Crystal; Space group; System; Method; Remark; Result
amorphous In-Ga oxide (In:Ga = 2:1); -; "O atom (bonded to 1 In and 2 Ga; 2.95 Å from the defect) at an O vacancy holding one H (charge +1; as H on metal; the missing O was bonded to 4 In; nearest metals In at 2.2 Å, In at 2.2 Å, In at 2.5 Å, In at 2.6 Å and Ga at 3.6 Å)"; LAK on r2SCAN geometries; "such values missed their lab check; a learned potential made the glass"; ¹⁷O C_Q 5.29 MHz
monoclinic HfO2; P21/c, no. 14; O vacancy paired with the O vacancy, at O sites with 4 Hf neighbors (average 2.20 Å) and 3 Hf neighbors (average 2.08 Å), spin moment 1 μB in the +1 charge state and 0 μB in the 0 charge state; HSE06; -; "ΔQ in the one-dimensional configuration coordinate diagram (+1/0) 3.01 amu^½ Å; largest single-atom relaxation between charge states +1 and 0 0.15 Å"
Hf0.5Zr0.5O2/SiO2 gate stack on Si(001); -; "Si atom (bonded to 4 O at 1.61 to 1.64 Å; 4.3 Å from the defect's centre; 2.5 Å into the amorphous SiO2 from the Si/SiO2 interface at the channel's lower face) at interstitial H (charge -1; 1.8 Å into the amorphous SiO2 from the SiO2/Hf0.5Zr0.5O2 interface nearest the channel's lower face) in a stack"; HSE06 ΔSCF; "atoms' shifts narrowly missed their lab check; one small model of the interface; the frozen core made Si's shifts 12% too large in test molecules"; Si 2p core-level shift (CLS) referenced to the same atom in the defect-free cell -0.44 eV
reaction SiH3N(CH3)2* → SiH2N(CH3)2* + H* on Si-terminated MnP-type RhSi(011) (axes b < a < c) precovered with 3.8 CH2CHCH2 per nm²; -; 1.58 nm² of surface per periodic cell; harmonic transition-state theory on optB88-vdW//rev-vdW-DF2; "the same calculation in rev-vdW-DF2 missed its lab check on clean surfaces' barriers; the layer has a lower arrangement that the search missed; the layer rearranges into a higher form than its reference, and a lower one may exist; any barrier to entering the layer is left out; may be too fast, as any rise to the separated fragments isn't counted"; log10 of the probability of reaction per impinging gas molecule at 300 °C, provided the layer does not block it -0.2
La-doped layered hexagonal Zn0.67Mg0.33O with charge-compensating cation vacancies (La on 4.17%, vacancies on 2.08% of cation sites), layers held flat; -; relaxed lattice parameters and positions (zero stress), one Zn29Mg16La2O48 SQS, no configurational averaging; HSE06 on r2SCAN+rVV10 geometries; not checked against measurements; "E_VBM − E_VBM(wurtzite), aligned at the anions 0.17 eV; LUMO level relative to the wurtzite phase's LUMO, aligned at the anions 0.08 eV"
InMe3 adsorbed on bare tetragonal SrTiO3(001), TiO2-ended; -; coverage 0.83 per nm², reacted: split into InCH3 (on O) and 2 × CH3 (on Ti), 2 In-C bonds opened; r2SCAN+rVV10; the real surface's reconstruction is left out; E_ads,nl (nonlocal dispersion part of the adsorption energy) -0.49 eV
the aqueous cleavage of the W-O bond of WO2(OH)-OWO2OH (a cluster model of WO3) by HF; -; 6 further explicit waters, etchant at 1 mol/L, an alternative to the lowest path found, a path on which the metal first binds the new group; ωB97M-V/C-PCM//B3LYP-D4; "this method missed its lab check; the vibrations don't confirm a saddle; the metal has fewer neighbors than in many solids, so may react far more easily than its film; the metal may hold too few waters; ωB97M-V's barriers on metals are below measured ones; forms with a further bridge, which can be much lower, were left out"; Gibbs free energy barrier at 25 °C (largest rise from the reactants or any preceding minimum) 74.4 kJ/mol
amorphous gallium zinc oxide with an atomic Ga:Zn ratio of 1:1; -; "Ga atom (bonded to 4 O; 3.06 Å from the defect) at interstitial H (charge -1; as H on metal; nearest metals Zn at 1.6 Å, Zn at 1.8 Å, Ga at 3.1 Å, Ga at 3.1 Å and Zn at 3.3 Å)"; r2SCAN; "not checked against measurements; a learned potential made the glass; usually not the lowest form at this charge; without the cell's charged background, about 0.2 eV higher per unit of positive charge; with the core hole its sign may differ"; "Ga 1s BE shift (initial state only) vs. mean Ga BE of the defect-free film -0.45 eV; ΔE_B(Ga 1s, initial state) with respect to the same site in the defect-free cell 0.05 eV"
anatase TiO2; I41/amd; N on O's site next to N on O's site, charge -1, spin 1/2, about C1 symmetry, nucleus: Ti with 2 N at 1.87 to 1.96 Å and 4 O at 1.96 to 2.04 Å, 1.96 Å from the atom with the most spin; r2SCAN on HSE06 geometries; "this charge is never the stable one; in a test radical the isotropic part was over 25% off the all-electron value"; "isotropic HFCC of titanium-47 6.57 MHz; ⁴⁷Ti anisotropic hyperfine coupling b (A∥ = a + 2b) -0.35 MHz"
oxygen vacancy in amorphous In–Sn–O (In:Sn = 5:1); -; site-averaged value; HSE06; "a learned potential made the glass; not checked against measurements; the RPA puts such levels lower in energy; some of its traps are shallow in r2SCAN, and may ionise in a larger cell; leaves out sites that trap nothing; at some sites another trap is over 1 eV lower"; "(+2/0) level's depth below the conduction band minimum -0.77 eV; depth of the ε(+2/0) transition level below the CBM, after any downhill hop at each charge -1.01 eV; E_C − ε(+2/0), both charge states at one site -0.64 eV"
3C-SiC; F-43m, no. 216; Be-on-Si substitution, 3C polytype, charge 0, spin 1, about C2v symmetry, nucleus: C with 1 Be at 1.79 Å and 3 Si at 1.86 to 1.87 Å, 3.16 Å from the atom with the most spin, mean of 2 alike; r2SCAN on HSE06 geometries; in a test radical the isotropic part was over 25% off the all-electron value; "A_iso(¹³C) 14.1 MHz; dipolar part of the ¹³C hyperfine interaction, (A∥ − A_iso)/2 4.92 MHz"
aqueous-phase ligand exchange equilibrium [Co(H2O)6]³⁺ + C3H4N2 ⇄ [Co(C3H4N2)(H2O)5]³⁺ + H2O; -; ligand, in any protonation state: imidazole; r2SCAN-D4/SMD//B3LYP-D4 with 12 explicit outer waters; "the same calculation in ωB97M-V/SMD missed its lab check; the method's mean absolute error on like measurements is 2.9 log units; a species may have a lower form"; log10 K_assoc at T = 25 °C 11.0
aqueous conversion of [Ag(C2H8N2)(OH)] (distorted T-shaped, singlet, ligand bound by 2 amine N) to [Ag(C2H8N2)(OH)] (linear, singlet, ligand bound by 1 amine N); -; ligand, in any protonation state: ethylenediamine; r2SCAN-D4/SMD//B3LYP-D4 with no outer waters; not checked against measurements; standard Gibbs free energy change at 25 °C -5.3 kJ/mol
α-cristobalite SiO2 (101) with silanol number α_OH = 4.9 nm⁻² (single silanols); -; "C atom (in C8H21HfO4; bonded to 2 H, O and C; C-O 1.45 Å, C-C 1.51 Å) of reacted Hf(OEt)4 (turned into C8H21HfO4 (with H from the slab, on O)), θ = 0.61 nm⁻²"; HSE06 ΔSCF on r2SCAN+rVV10 geometries; "not checked against measurements; other products may be lower"; core-level C 1s binding-energy shift (relative to C bonded to 2 H, O and C in gaseous Hf(OEt)4) 0.31 eV
the aqueous cleavage of the Si-Si bond of Si(OH)3-SiH2SiH3 (a cluster model of silicon) by HF2⁻; -; 3 further explicit waters, etchant at 1 mol/L, associative path; PBE0-D3(BJ)/SMD//B3LYP-D4; "this method missed its lab check; the change with temperature is unreliable"; decadic logarithm of the Eyring–Polanyi rate per bond in s⁻¹ at 80 °C with etchant at 1 mol dm⁻³ 3.1
ZrHfO4; Pc, no. 7; Si-on-Hf substitution, total spin moment of 1 μB in the -1 charge state and 0 μB in the -2 charge state; HSE06; "the host also self-traps holes; such values missed their lab check"; emission FWHM at 0 K for hole capture in charge state -2 0.62 eV